{"compound": "interstitial C at the coincidence interface of B20 CoSi(001) with N-terminated TiN(111)", "system": "most stable site, one solute atom per 1.15 nm², matched at 6:15 surface cells, rotated by 0°, TiN strained by 1.5% and -2.4%", "method": "r2SCAN meta-GGA", "remark": "an idealized interface, with no sites tried inside the TiN; r2SCAN probably overstates its magnetism; may not be fully relaxed; the host has moments that may be an artifact; the interface was relaxed in a higher electronic state", "shortest C-Co distance from the solute [Å]": 1.82, "Bader charge of the C solute [e]": -0.29, "Voronoi volume of the C solute [Å³]": 7.5}